Task: estimate the transition-state theory on optB88-vdW//r2SCAN+rVV10 result for the reaction O-H* + LaCp3 → O-La(C5H5)2* + CpH (LaCp3 = tris(cyclopentadienyl)lanthanum) at a full inhibitor layer of butanethiol (bound by BuSH + OH* → C4H9S* + H2O; 3.3 per nm²), less one molecule per cell, on amorphous HfO2 with 6.7 OH per nm² (1.19 nm² cell, gas at 10 Pa) (remark: not checked against measurements; one patch of a glass that a learned potential made; with estimated vibrations).
Answer: Arrhenius Ea of the reaction from the adsorbed state at 250 °C 0.69 eV, log10 of the surface reaction rate constant relative to the adsorbed state, k in s⁻¹, T = 250 °C 6.5, log kb (base 10, backward reaction, s⁻¹) at 250 °C 8.9, activation energy from the local Arrhenius slope for gaseous product desorption at 250 °C 0.74 eV, common logarithm of k_des in s⁻¹ for the volatile product at 250 °C 9.2 and log10 of the reaction probability at 250 °C 0.0

Task: estimate the transition-state theory on rev-vdW-DF2//r2SCAN+rVV10 result for the reaction MoCl5 → MoCl4* + Cl* at a full inhibitor layer of isopropanol (bound by iPrOH → C3H7O* + ½ H2; 5.0 per nm²) on clean TiN(100) (1.78 nm² cell, gas at 10 Pa) (remark: not checked against measurements; each molecule is taken to wait as the bound ion; from a constrained structure, not a true saddle; the adsorbed precursor is ionized, so this holds only at about one per cell; with estimated vibrations).
Answer: Arrhenius Ea of the reaction from the adsorbed state at 400 °C 0.49 eV, log10 of the surface reaction rate constant relative to the adsorbed state, k in s⁻¹, T = 400 °C 7.1 and log10 of the forward rate per site in s⁻¹ at 400 °C, ignoring the reverse reaction 4.1

Q: What does transition-state theory on optB88-vdW//r2SCAN+rVV10 give for the reaction O-H* + Cu(hfac)2 → O-Cu(hfac)* + Hhfac (Cu(hfac)2 = bis(hexafluoroacetylacetonato)copper) on a-SiO2 (4.1 OH/nm²) (2.90 nm² cell, gas at 10 Pa) (remark: r2SCAN+rVV10 missed its lab check on sticking probabilities; one patch of a glass that a learned potential made; the slab has a lower form)?
A: The Arrhenius Ea of the reaction from the adsorbed state at 250 °C is 0.87 eV, the log10 of the surface reaction rate constant relative to the adsorbed state, k in s⁻¹, T = 250 °C is 3.5 and the log10 of the reaction probability at 250 °C is -1.2.

Task: estimate the transition-state theory on r2SCAN+rVV10 result for the reaction Hf(NMe2)4 → C8H23HfN4* + H* (by C-H scission; Hf(NMe2)4 = tetrakis(dimethylamido)hafnium) at a full inhibitor layer of (dimethylamino)dimethyl(3,3,3-trifluoropropyl)silane (bound by SiMe2(C2H4CF3)(NMe2) → SiC6H13NF3* + CH3*; 1.3 per nm²) on clean (110) surface of tungsten (1.48 nm² cell, gas at 10 Pa) (remark: not checked against measurements; an unconfirmed saddle; the inhibitors move aside, over an unknown barrier; with estimated vibrations).
Answer: Arrhenius Ea of the reaction from the adsorbed state at 250 °C 0.39 eV, log10 of the attempt frequency for reaction from the adsorbed state in s⁻¹ at 250 °C 8.5, log10 of the surface reaction rate constant relative to the adsorbed state, k in s⁻¹, T = 250 °C 4.8, log kb (base 10, backward reaction, s⁻¹) at 250 °C 5.9 and log10 of the reaction probability at 250 °C -4.6

Q: What does transition-state theory on optB88-vdW//r2SCAN+rVV10 give for the reaction Ru(C6H6)(chd) → C12H13Ru* + H* (by C-H scission; Ru(C6H6)(chd) = (benzene)(1,3-cyclohexadiene)ruthenium) at a full inhibitor layer of aniline (bound by aniline → C6H6N* + ½ H2; 5.4 per nm²) on bare Cu(111) (1.48 nm² cell, gas at 10 Pa) (remark: not checked against measurements; a surface atom is drawn up, over an unknown barrier; from a constrained structure, not a true saddle; with estimated vibrations)?
A: The Arrhenius Ea of the reaction from the adsorbed state at 250 °C is 2.95 eV, the log10 of the surface reaction rate constant relative to the adsorbed state, k in s⁻¹, T = 250 °C is -14.9 and the log10 of the reaction probability at 250 °C is -28.0.

Task: estimate the transition-state theory on optB88-vdW//r2SCAN+rVV10 result for the reaction [C5H6O2]H* + TiCl4 → [C5H6O2]TiCl3* + HCl at a full inhibitor layer of acetylacetone (enol) (bound by Hacac → C5H7O2* + ½ H2; 2.5 per nm²) on bare Ru(0001) (1.57 nm² cell, gas at 10 Pa) (remark: not checked against measurements; from a constrained structure, not a true saddle; the top may be a constrained point on the way into the layer; with estimated vibrations).
Answer: Arrhenius Ea of the reaction from the adsorbed state at 250 °C 0.19 eV and log10 of the surface reaction rate constant relative to the adsorbed state, k in s⁻¹, T = 250 °C 10.3